Simulation summary

* sapphire (Al2O3), defect pair of a La dopant on an Al site and a Zr dopant on an Al site, charge -1, spin 1, about C1 symmetry: r²SCAN on HSE06 geometries net spin on all the Al atoms 0.06 electrons, net spin on all the La atoms 0.32 electrons, net spin on all the O atoms 0.53 electrons, net spin on all the Zr atoms 1.09 electrons